Calculations on N on O's site next to N on O's site in monoclinic ZrO2 (P21/c) (charge +2, spin 1, on the O site with 3 Zr at a mean 2.09 Å and the O site with 3 Zr at a mean 2.09 Å, about C1 symmetry, nucleus: O with 3 Zr at 2.07 to 2.12 Å, 2.67 Å from the atom with the most spin) with r2SCAN on HSE06 geometries (remark: the ground state is unsure) yield an oxygen-17 quadrupole coupling constant (QCC) of -0.79 MHz and a N↑ − N↓ in the atom's Voronoi cell of 0.025 electrons.
With r2SCAN on HSE06 geometries, we obtain for a C atom occupying an Al lattice site adjacent to a Ga atom occupying an Al lattice site in sapphire (aluminium oxide) (charge +2, spin 1/2, about C1 symmetry, nucleus: O with 4 Al at 1.88 to 2.04 Å, 2.43 Å from the atom with the most spin) an oxygen-17 quadrupole coupling constant (QCC) of -1.43 MHz and a N↑ − N↓ in the atom's Voronoi cell of 0.187 electrons.